According to LAK, Sn2TiO4 (P42/mbc, no. 135) (remark: doubtful: it includes the strain energy of another functional's geometry) has a formation energy of -2.31 eV atom⁻¹.

At the vdW-DF2 level, wurtzite CdSe (remark: doubtful: it includes the strain energy of another functional's geometry) shows a formation energy of -0.63 eV atom⁻¹. As measured, it has a formation enthalpy of -144.8 kJ/mol (hexagonal, 298 K).